Within LAK on r²SCAN geometries, a Zn atom (bonded to 4 O at 1.91 to 2.07 Å) in amorphous Ga-Zn oxide (Ga:Zn = 1:2) (defect-free, quenched sample 2) (remark: such values missed their lab check; a learned potential made the glass) is found to have a ⁶⁷Zn quadrupole coupling constant (C_Q) of -20.6 MHz.
The mean line of the regular O atoms inside the amorphous ZrO2 in a stack of ZrO2/SiO2 on Si(001) was studied in PBEsol on HSE06 geometries (remark: one small model of the interface), where its σ of the initial-state O 1s core-level shifts over atoms equals 0.20 eV.